{"formula": "B2 Hf1 O5", "sg": "P2_1/c", "xc": "r2SCAN+D4", "ΔHf [eV/atom]": -3.08}
{"formula": "Lu5 Si3", "sg": "P6_3/mcm", "xc": "BEEF-vdW, with its ensemble's spread", "ΔHf [eV/atom]": -0.67}